Simulation summary

According to PBEsol, monoclinic ordered PdNi3Ge0.5Si3.5 (Pm, No. 6) (under uniaxial strain of -1.5% in the [010] direction) (remark: doubtful) has a total energy per atom referenced to zero strain of 1.236 meV per atom. According to CHGNet 0.3.0+D3(BJ) (machine-learned potential), trigonal Al2As2GaP (P3m1, No. 156) (+1.5% (0001) biaxial strain) has a total energy per atom referenced to zero strain of 2.170 meV per atom and a half-trace of the in-plane stress tensor (compression negative) of 1.021 GPa. According to r2SCAN, marcasite-type osmium diphosphide (under uniaxial strain of +1% in the [100] direction) has a total energy per atom referenced to zero strain of 1.692 meV per atom and a uniaxial stress (+ tensile, − compressive) of 3.690 GPa. At the PBE+D3(BJ) level, tetragonal AgIO4 (I-42m, No. 121) (+1.6% (001) biaxial strain) shows a total energy per atom referenced to zero strain of 1.529 meV per atom and a half-trace of the in-plane stress tensor (compression negative) of 0.969 GPa. According to PET-MAD-S 1.6 (machine-learned potential), trigonal AlGa2PSb2 (P3m1, No. 156) (+2.25% (0001) biaxial strain) has a total energy per atom referenced to zero strain of 9.554 meV per atom and a half-trace of the in-plane stress tensor (compression negative) of 2.502 GPa. According to PBE, monoclinic Mg5O6Zn (P2/m, No. 10) (under uniaxial strain of -3.6% in the [001] direction) has a total energy per atom referenced to zero strain of 12.31 meV per atom and a uniaxial stress (+ tensile, − compressive) of -10.97 GPa. According to r2SCAN, vacancy-ordered double perovskite cesium hexachlorostannate(IV) (-0.75% (001) biaxial strain) has a total energy per atom referenced to zero strain of 0.381 meV per atom and a half-trace of the in-plane stress tensor (compression negative) of -0.155 GPa. According to MACE-MPA-0 (machine-learned potential), orthorhombic O9Ru2SnSr3 (Cmmm, No. 65) (-1.5% (001) biaxial strain) has a total energy per atom referenced to zero strain of 4.926 meV per atom and a half-trace of the in-plane stress tensor (compression negative) of -4.163 GPa. At the LDA level, monoclinic ordered PtPdGe0.5Si1.5 (Pm, No. 6) ((001) biaxial strain, ε_∥ = -4.5%, ε_⊥ = 0) (remark: doubtful) shows a total energy per atom referenced to zero strain of 87.37 meV per atom. According to PET-MAD-S 1.6+D3(BJ) (machine-learned potential), monoclinic Al2As4Ga4PSb (C2, No. 5) (+2% (001) biaxial strain) has a total energy per atom referenced to zero strain of 5.854 meV per atom and a half-trace of the in-plane stress tensor (compression negative) of 2.009 GPa. At the PET-OMat-S (machine-learned potential) level, trigonal CrNiSe2 (P-3m1, No. 164) (under uniaxial strain of +1.6% in the [1-100] direction) shows a total energy per atom referenced to zero strain of 1.047 meV per atom and a uniaxial stress (+ tensile, − compressive) of 1.245 GPa. According to PET-OMAD-S (machine-learned potential), trigonal ordered In0.25Ga0.625Al0.125P (P3m1, No. 156) (under uniaxial strain of +2% in the [1-100] direction) has a total energy per atom referenced to zero strain of 2.717 meV per atom and a uniaxial stress (+ tensile, − compressive) of 2.047 GPa. At the PET-OMat-S (machine-learned potential) level, rhombohedral ordered RuGe0.25Si0.75 (R3, No. 146) (+4.5% (11-20) biaxial strain) shows a total energy per atom referenced to zero strain of 53.43 meV per atom and a half-trace of the in-plane stress tensor (compression negative) of 13.05 GPa. According to non-SCC DFTB (tight binding), orthorhombic tridymite (SiO2) (C2221) (-2% biaxial strain in the (001) plane) has a total energy per atom referenced to zero strain of 2.482 meV per atom and a half-trace of the in-plane stress tensor (compression negative) of -1.444 GPa. According to EAM (force field), monoclinic AlMo4W3 (P2, No. 3) ([010], [100] shear strain component = +1.2%) has a total energy per atom referenced to zero strain of 0.732 meV per atom and a tangential stress of 1.218 GPa. According to PBE, diopside (calcium magnesium metasilicate) (+1.5% [010] uniaxial strain, lateral dimensions fixed) has a total energy per atom referenced to zero strain of 1.196 meV per atom and a uniaxial stress (+ tensile, − compressive) of 2.306 GPa. According to PBEsol, cubic Sn (tin) (Fm-3m, No. 225) (under uniaxial strain of -1.2% in the [111] direction) (remark: doubtful: the k-mesh, or the interpolation on it, may be too coarse) has a total energy per atom referenced to zero strain of -0.582 meV per atom and a uniaxial stress (+ tensile, − compressive) of 0.523 GPa. At the optB88-vdW level, hexagonal SrGa2 (strontium digallide) (P6/mmm, No. 191) (under uniaxial strain of -4.5% in the [1-100] direction) (remark: doubtful) shows a total energy per atom referenced to zero strain of 19.22 meV per atom. At the SevenNet-l3i5 (machine-learned potential) level, tetragonal O9Pb3Ti2Zr (P4mm, No. 99) (-3% (001) biaxial strain) (remark: doubtful: it relaxed to a cell whose proportions differ from the given one's by over 8%) shows a total energy per atom referenced to zero strain of 10.69 meV per atom and a half-trace of the in-plane stress tensor (compression negative) of -4.163 GPa. According to PET-OMat-S (machine-learned potential), monoclinic Au3CuSn4 (P2/m, No. 10) (under uniaxial strain of +1.5% in the [001] direction) has a total energy per atom referenced to zero strain of 0.812 meV per atom and a uniaxial stress (+ tensile, − compressive) of 0.746 GPa. According to revPBE+D3(BJ), a sheet of ZnCl2 (zinc dichloride) (isotropic in-plane strain of -2%) has a total energy per atom referenced to zero strain of 6.323 meV per atom and a mean in-plane stress (σ_xx + σ_yy)/2 (negative in compression) of -1.309 N/m. At the r2SCAN level, MoWO6 (Amm2) (+1.6% biaxial strain in the (001) plane, other dimensions held) (remark: doubtful: it includes the strain energy of another functional's geometry) shows a total energy per atom referenced to zero strain of 7.164 meV per atom. According to PBEsol, rhombohedral BFO ((0001) biaxial strain, ε_∥ = +3%, ε_⊥ = 0) (remark: doubtful) has a total energy per atom referenced to zero strain of 21.45 meV per atom. According to PET-OMat-S (machine-learned potential), tetragonal ordered Sr0.5Ca0.5TiO3 (I-42m, No. 121) (-3% (001) biaxial strain) has a total energy per atom referenced to zero strain of 20.48 meV per atom and a half-trace of the in-plane stress tensor (compression negative) of -9.590 GPa. At the PBEsol level, a sheet of ordered SnS0.75Se0.25 (isotropic in-plane strain of +1.5%) shows a total energy per atom referenced to zero strain of 3.113 meV per atom and a mean in-plane stress (σ_xx + σ_yy)/2 (negative in compression) of 1.539 N/m. At the rigid-ion Morse (force field) level, monoclinic O6Si2Ti (C2, No. 5) (-2% (001) biaxial strain) shows a total energy per atom referenced to zero strain of 2.492 meV per atom and a half-trace of the in-plane stress tensor (compression negative) of -1.430 GPa. According to PBE, monoclinic ordered Sc0.8In0.2N (C2/m, No. 12) (under uniaxial strain of -2% in the [100] direction) has a total energy per atom referenced to zero strain of 5.150 meV per atom and a uniaxial stress (+ tensile, − compressive) of -6.955 GPa. At the PET-MAD-S 1.6 (machine-learned potential) level, NbMo3C2N2 (P3m1) (+3.6% biaxial strain in the (0001) plane, other dimensions held) shows a total energy per atom referenced to zero strain of 49.10 meV per atom and a half-trace of the in-plane stress tensor (compression negative) of 19.79 GPa. At the MACE-MPA-0 (machine-learned potential) level, monoclinic ordered In0.75Ga0.25Sb (Cm, No. 8) (-1.5% (001) biaxial strain) shows a total energy per atom referenced to zero strain of 3.113 meV per atom and a half-trace of the in-plane stress tensor (compression negative) of -0.973 GPa. At the PBEsol level, rhombohedral BiSb (bismuth antimonide) (R3m, No. 160) (under uniaxial strain of +1.5% in the [0001] direction) shows a total energy per atom referenced to zero strain of 0.767 meV per atom and a uniaxial stress (+ tensile, − compressive) of 0.456 GPa. At the PBE level, rhombohedral Al2NP (R3m, No. 160) (-0.75% (0001) biaxial strain) shows a total energy per atom referenced to zero strain of 1.248 meV per atom and a half-trace of the in-plane stress tensor (compression negative) of -1.622 GPa. According to MACE-MPA-0+D3(BJ) (machine-learned potential), trigonal Cd3MgO6Zn2 (P3m1, No. 156) ([11-20], [1-100] shear strain component = +3.38%) has a total energy per atom referenced to zero strain of 1.351 meV per atom and a tangential stress of 0.905 GPa.